Simulation summary

Q: What does HSE06 on r2SCAN geometries give for a Ga atom (bonded to 4 O; 3.40 Å from the defect) at an O vacancy with one H 2.2 Å away (charge -1; as H on metal; the missing O was bonded to 1 Ga and 3 Zn; the metals nearest to the vacant site are Ga at 1.5 Å, Zn at 1.7 Å, Zn at 1.8 Å, Zn at 2.0 Å and Ga at 3.3 Å) in amorphous ternary oxide containing gallium and zinc in a mole ratio of 1 to 1 (remark: such values missed their lab check; a learned potential made the glass; metals trap two of the electrons)?
A: The ⁷¹Ga quadrupole coupling constant (C_Q) is -19.3 MHz.